Simulation summary

amorphous HfO2 with 6.7 OH per nm², reaction O-H* + HfCp(NMe2)3 → O-Hf(C5H5)(NMe2)2* + HNMe2 (HfCp(NMe2)3 = (cyclopentadienyl)tris(dimethylamido)hafnium) at a full inhibitor layer of 1,2,4-triazole (bound by triazole + OH* → C2H2N3* + H2O; 4.2 per nm²), 1.19 nm² cell, gas at 10 Pa / transition-state theory on r²SCAN+rVV10 (remark: not checked against measurements; a surface atom is drawn up, over an unknown barrier; from a constrained structure, not a true saddle; one patch of a glass that a learned potential made; with estimated vibrations) / log10 of the pre-exponential factor for the reaction from the adsorbed state in s⁻¹ at 250 °C 12.6 / log10 of the rate constant from the adsorbed state in s⁻¹ at 250 °C -11.8
clean W(110) surface, reaction [C2H6N]* + HfI4 → I* + [C2H6N]HfI3 at a full inhibitor layer of bis(dimethylamino)dimethylsilane (bound by SiMe2(NMe2)2 → SiC4H12N* + C2H6N*; 1.3 per nm²), 1.48 nm² cell, gas at 10 Pa / transition-state theory on r²SCAN+rVV10 (remark: not checked against measurements; an unconfirmed saddle; with estimated vibrations) / log10 of the pre-exponential factor for the reaction from the adsorbed state in s⁻¹ at 250 °C 12.1 / log10 of the rate constant from the adsorbed state in s⁻¹ at 250 °C 5.4 / log10 of the fraction of impinging molecules that react at 250 °C -7.9